CaMn2Cu3P3 (Amm2) by r2SCAN meta-GGA → site magnetic moment (max.) 3.97 μB, saturation magnetic polarisation Js 0.00 T, energy by which FM order is favored over the best competing order -227 meV per magnetic atom
K₂Ge₂O₃ (I2₁3), start: HSE06 by GW (G0W0@HSE06) → calculated energy band gap 3.66 eV
Na2OsSbO6 (P-1) by r2SCAN meta-GGA → magnetic moment per atom 0.00 μB per atom
Li₂S (lithium sulphide) (Pnma) by r²SCANh → calculated energy band gap 5.12 eV